## Sc2TiAlN in P4/mmm
DFT (r2SCAN) results
near-Fermi-level density of states (DOS, window half-width ≈ 0.2 eV): 0.644 states/eV per atom
orientationally averaged unscreened plasma frequency: 3.714 eV
ωp (basal plane): 3.692 eV
unscreened plasma frequency along c: 3.756 eV
⟨ρλ⟩ (orientational average): 13.11 10⁻¹⁶ Ω m²
in-plane ρ0 × λ (⊥ c): 13.26 10⁻¹⁶ Ω m²

## CdHg2Te2Se in Cmc21
GAM results
Debye temperature (elastic): 136.2 K